[ωB97M-V/C-PCM//B3LYP-D4] aqueous-phase scission of the scandium–nitrogen bond in ScCl2(H2O)-NHSc(OH)2(H2O) (a molecular model for ScN) by H3PO4, 3 further explicit waters, etchant at 1 mol/L, an alternative to the lowest path found, a path on which the metal first binds the new group (remark: this method missed its lab check; the metal has fewer neighbors than in many solids, so may react far more easily than its film; the metal may hold too few waters; ωB97M-V's barriers on metals are below measured ones; forms with a further bridge, which can be much lower, were left out): Gibbs energy of activation at 25 °C taken as the largest increase from the reactants or any preceding minimum = 79.4 kJ/mol
[LC-ωPBE-D3(BJ)/SMD//B3LYP-D4] aqueous cleavage of the Si-P bond of SiH2(OH)-PH2 (a cluster model of phosphorus-doped silicon) by water (helped by NH3), 3 further explicit waters, etchant at 1 mol/L, associative path (remark: this method missed its lab check): Gibbs energy of activation at 25 °C taken as the largest increase from the reactants or any preceding minimum = 49.6 kJ/mol, log10 of the reaction rate per bond in 1/s from the Eyring equation at 25 °C with 1 M etchant = 4.1
[ωB97M-V/C-PCM//B3LYP-D4] cleavage of the Ge-H bond of GeH2(GeH3)-H (a cluster model of germanium) by OH⁻ with N(CH3)4⁺ in aqueous solution, 3 further explicit waters, etchant at 1 mol/L, its parts already together, direct path with no adduct (remark: this method missed its lab check; rough, as its top isn't a saddle; ωB97M-V's barriers for Ge and SiGe are far above those from measured etch rates): Gibbs energy of activation at 25 °C taken as the largest increase from the reactants or any preceding minimum = 118.4 kJ/mol, log10 of the Eyring rate constant per bond (s⁻¹) at 25 °C and 1 M preassociated etchant = -7.9
[r²SCAN-D4/SMD//B3LYP-D4] the aqueous cleavage of the Si-O bond of Si(C6H5)(OH)2-OSiH3 (a cluster model of a low-k film or a silane's monolayer) by HF, 3 further explicit waters, etchant at 1 mol/L, associative path (remark: this method missed its lab check): Gibbs energy of activation at 25 °C taken as the largest increase from the reactants or any preceding minimum = 47.3 kJ/mol, log10 of the reaction rate per bond in 1/s from the Eyring equation at 25 °C with 1 M etchant = 4.5
[DLPNO-CCSD(T)/CBS//B3LYP-D4 plus ωB97M-V/SMD solvation] aqueous oxidation of the Si-H bond of SiH(NH2)2-H (a cluster model of H-rich nitride or polysilazane) by H2O2, 3 further explicit waters, etchant at 1 mol/L, an alternative to the lowest path found, multistep oxidation (remark: this method missed its lab check): Gibbs energy of activation at 25 °C taken as the largest increase from the reactants or any preceding minimum = 76.6 kJ/mol
[ωB97M-V/SMD//B3LYP-D4] the aqueous cleavage of the W-O bond of WO2(OH)-OWO2OH (a cluster model of WO3) by H2PO4⁻, 3 further explicit waters, etchant at 1 mol/L, a path on which the metal first binds the new group (remark: this method missed its lab check; the metal has fewer neighbors than in many solids, so may react far more easily than its film; the metal may hold too few waters; ωB97M-V's barriers on metals are below measured ones; forms with a further bridge, which can be much lower, were left out): Gibbs energy of activation at 25 °C taken as the largest increase from the reactants or any preceding minimum = 36.6 kJ/mol, log10 of the reaction rate per bond in 1/s from the Eyring equation at 25 °C with 1 M etchant = 6.4
[ωB97M-V/C-PCM//B3LYP-D4] cleavage of the Ge–Ge bond in GeH2(GeH3)-GeH3 (Ge cluster model) by F⁻ in aqueous solution, 2 further explicit waters, etchant at 1 mol/L, direct path with no adduct (remark: this method missed its lab check; ωB97M-V's barriers for Ge and SiGe are far above those from measured etch rates): Gibbs energy of activation at 25 °C taken as the largest increase from the reactants or any preceding minimum = 135.5 kJ/mol, log10 of the reaction rate per bond in 1/s from the Eyring equation at 25 °C with 1 M etchant = -10.9
[r²SCAN-D4/SMD//B3LYP-D4] the aqueous cleavage of the Si-N bond of SiF3-N(SiH3)2 (a cluster model of silicon nitride) by HF2⁻, 4 further explicit waters, etchant at 1 mol/L, an alternative to the lowest path found, associative path (remark: this method missed its lab check; ωB97M-V's Si-N barriers are far below those from measured etch rates): Gibbs energy of activation at 25 °C taken as the largest increase from the reactants or any preceding minimum = 35.5 kJ/mol
[ωB97M-V/SMD//B3LYP-D4] hydrolysis of a silicon nitride cage cluster (Si4(NH)6, SiH-NH at the reacting corner, H at the others) at that corner's Si–N bond in water with assistance from H3PO4, 3 further explicit waters, etchant at 1 mol/L, an alternative to the lowest path found, associative path (remark: this method missed its lab check; ωB97M-V's Si-N barriers are far below those from measured etch rates): Gibbs energy of activation at 25 °C taken as the largest increase from the reactants or any preceding minimum = 19.7 kJ/mol
[ωB97M-V/SMD//B3LYP-D4] silicon–hydrogen bond cleavage by the HF2⁻ ion in water for silicon modeled as a SiH(SiH3)F-H cluster, 3 further explicit waters, etchant at 1 mol/L, associative path (remark: this method missed its lab check): Gibbs energy of activation at 25 °C taken as the largest increase from the reactants or any preceding minimum = 52.1 kJ/mol, log10 of the reaction rate per bond in 1/s from the Eyring equation at 25 °C with 1 M etchant = 3.7, log_10 of the per-bond second-order Eyring rate constant (M⁻¹ s⁻¹) at 25 °C in the dilute limit = 3.7
[ωB97M-V/SMD//B3LYP-D4] Si(NH2)3-NH2 + HF reaction in water (Si–N bond breaking, silicon nitride cluster model), 2 further explicit waters, etchant at 1 mol/L, associative path (remark: this method missed its lab check; ωB97M-V's Si-N barriers are far below those from measured etch rates): Gibbs energy of activation at 25 °C taken as the largest increase from the reactants or any preceding minimum = 14.3 kJ/mol, log10 of the reaction rate per bond in 1/s from the Eyring equation at 25 °C with 1 M etchant = 10.3
[ωB97M-V/SMD//B3LYP-D4] the aqueous cleavage of the Ge-Ge bond of GeH-Ge at a corner of a ten-atom cage cut from germanium and capped with H, as on a (111) face (a cluster model of germanium) by HF, 3 further explicit waters, etchant at 1 mol/L, an alternative to the lowest path found, direct path with no adduct (remark: this method missed its lab check; rough, as a constrained structure stands in for a saddle; ωB97M-V's barriers for Ge and SiGe are far above those from measured etch rates): Gibbs energy of activation at 25 °C taken as the largest increase from the reactants or any preceding minimum = 180.1 kJ/mol
[LC-ωPBE-D3(BJ)/SMD//B3LYP-D4] Ge–N bond breaking by OH⁻(aq) in the GeF3-NH2 cluster model of an oxidized Ge nitride surface, 3 further explicit waters, etchant at 1 mol/L, an alternative to the lowest path found, associative path (remark: this method missed its lab check): Gibbs energy of activation at 25 °C taken as the largest increase from the reactants or any preceding minimum = 51.6 kJ/mol
[ωB97M-V/C-PCM//B3LYP-D4] Si-O bond breaking by aqueous F⁻/NH4⁺ etchant in the Si(CH3)(OH)2-OSi(OH)3 cluster model of low-k carbon-doped oxide, 3 further explicit waters, etchant at 1 mol/L, its parts already together, associative path (remark: this method missed its lab check): Gibbs energy of activation at 25 °C taken as the largest increase from the reactants or any preceding minimum = 59.3 kJ/mol, log10 of the Eyring rate constant per bond (s⁻¹) at 25 °C and 1 M preassociated etchant = 2.4
[LC-ωPBE-D3(BJ)/SMD//B3LYP-D4] oxidation of the Si–Ge bond in the SiGe cluster model SiF3-Ge(GeH3)3 by HO2⁻ in water, 3 further explicit waters, etchant at 1 mol/L, an alternative to the lowest path found, multistep oxidation (remark: this method missed its lab check; rough, as a constrained structure stands in for a saddle; ωB97M-V's barriers for Ge and SiGe are far above those from measured etch rates): Gibbs energy of activation at 25 °C taken as the largest increase from the reactants or any preceding minimum = 71.0 kJ/mol
[r²SCAN-D4/SMD//B3LYP-D4] the aqueous cleavage of the Hf-O bond of Hf(OH)3-OHf(OH)3 (a cluster model of HfO2) by HF2⁻, 4 further explicit waters, etchant at 1 mol/L, an alternative to the lowest path found, a path on which the metal first binds the new group (remark: this method missed its lab check; the metal has fewer neighbors than in many solids, so may react far more easily than its film; the metal may hold too few waters; ωB97M-V's barriers on metals are below measured ones; forms with a further bridge, which can be much lower, were left out): Gibbs energy of activation at 25 °C taken as the largest increase from the reactants or any preceding minimum = 49.9 kJ/mol
[r²SCAN-D4/SMD//B3LYP-D4] the aqueous cleavage of the Si-Ge bond of SiH2(GeH3)-GeH3 (a cluster model of SiGe) by HF2⁻, 2 further explicit waters, etchant at 1 mol/L, an alternative to the lowest path found, associative path (remark: this method missed its lab check; ωB97M-V's barriers for Ge and SiGe are far above those from measured etch rates): Gibbs energy of activation at 25 °C taken as the largest increase from the reactants or any preceding minimum = 88.1 kJ/mol
[r²SCAN-D4/SMD//B3LYP-D4] aqueous cleavage of the In-O bond of In(OH)2(H2O)-OSn(OH)3 (a cluster model of an oxide of In, Ga, Zn or Sn, such as IGZO or ITO) by H2O2 (keeping its O-O bond), 3 further explicit waters, etchant at 1 mol/L, a path on which the metal first binds the new group (remark: this method missed its lab check; the metal has fewer neighbors than in many solids, so may react far more easily than its film; the metal may hold too few waters; ωB97M-V's barriers on metals are below measured ones; forms with a further bridge, which can be much lower, were left out): Gibbs energy of activation at 25 °C taken as the largest increase from the reactants or any preceding minimum = 48.2 kJ/mol, log10 of the reaction rate per bond in 1/s from the Eyring equation at 25 °C with 1 M etchant = 4.3
[ωB97M-V/C-PCM//B3LYP-D4] Zr-N bond-breaking reaction in wet etching of an oxidized zirconium nitride surface (modeled as the cluster Zr(OH)3-NH2) by aqueous HCl, 3 further explicit waters, etchant at 1 mol/L, its parts already together, a path on which the metal first binds the new group (remark: this method missed its lab check; the metal has fewer neighbors than in many solids, so may react far more easily than its film; the metal may hold too few waters; ωB97M-V's barriers on metals are below measured ones): Gibbs energy of activation at 25 °C taken as the largest increase from the reactants or any preceding minimum = 48.0 kJ/mol, log10 of the Eyring rate constant per bond (s⁻¹) at 25 °C and 1 M preassociated etchant = 4.4
[r²SCAN-D4/SMD//B3LYP-D4] Ge–O bond cleavage in Ge(OH)F2-OSiH3 (a cluster model of SiGe oxide) by HCl in aqueous solution, 3 further explicit waters, etchant at 1 mol/L, its parts already together, an alternative to the lowest path found, associative path (remark: this method missed its lab check): Gibbs energy of activation at 25 °C taken as the largest increase from the reactants or any preceding minimum = 51.5 kJ/mol
[ωB97M-V/C-PCM//B3LYP-D4] Ge-Si bond breaking by OH⁻(aq) in SiGe modeled as a GeH(SiH3)F-SiH3 cluster, 3 further explicit waters, etchant at 1 mol/L, associative path (remark: this method missed its lab check; ωB97M-V's barriers for Ge and SiGe are far above those from measured etch rates): Gibbs energy of activation at 25 °C taken as the largest increase from the reactants or any preceding minimum = 106.5 kJ/mol, log10 of the reaction rate per bond in 1/s from the Eyring equation at 25 °C with 1 M etchant = -5.9
[LC-ωPBE-D3(BJ)/SMD//B3LYP-D4] the aqueous cleavage of the Ge-O bond of Ge(SiH3)3-OH (a cluster model of SiGe) by acid hydrolysis with H3O⁺, 3 further explicit waters, etchant at 1 mol/L, associative path (remark: this method missed its lab check): Gibbs energy of activation at 25 °C taken as the largest increase from the reactants or any preceding minimum = 36.1 kJ/mol, log10 of the reaction rate per bond in 1/s from the Eyring equation at 25 °C with 1 M etchant = 6.5
[ωB97M-V/C-PCM//B3LYP-D4] Si-N bond breaking by OH⁻(aq) in SiCN modeled as a SiF3-N(CH3)SiH3 cluster, 3 further explicit waters, etchant at 1 mol/L, associative path (remark: this method missed its lab check; ωB97M-V's Si-N barriers are far below those from measured etch rates): Gibbs energy of activation at 25 °C taken as the largest increase from the reactants or any preceding minimum = 45.7 kJ/mol, log10 of the reaction rate per bond in 1/s from the Eyring equation at 25 °C with 1 M etchant = 4.8
[r²SCAN-D4/SMD//B3LYP-D4] the aqueous cleavage of the Hf-O bond of Hf(OH)3-OY(OH)2(H2O) (a cluster model of doped or mixed HfO2) by HF, 3 further explicit waters, etchant at 1 mol/L, a path on which the metal first binds the new group (remark: this method missed its lab check; a structure keeps a stray imaginary mode; the metal has fewer neighbors than in many solids, so may react far more easily than its film; the metal may hold too few waters; ωB97M-V's barriers on metals are below measured ones; forms with a further bridge, which can be much lower, were left out): Gibbs energy of activation at 25 °C taken as the largest increase from the reactants or any preceding minimum = 50.4 kJ/mol, log10 of the reaction rate per bond in 1/s from the Eyring equation at 25 °C with 1 M etchant = 4.0